* CrAl20Y11O48 (F222): r2SCAN meta-GGA atomic volume 10.7 Å3/atom
* In3Rh6Fe(010) surface (P2_1/m): RPBE O adsorption energy (RPBE) 0.45 eV, CO adsorption energy (RPBE) -1.88 eV, O adsorption energy minus CO adsorption energy (RPBE) 2.34 eV
* ordered Mg0.5Hg0.5Se (P-4m2): r2SCAN+rVV10, without spin-orbit coupling, at 300 K electron DOS mass 0.12 mₑ, density of states effective mass of holes m_dh 1.55 mₑ
* GaY6S4(023) surface (Cmcm): r2SCAN+rVV10 surface energy γ 1.23 J/m²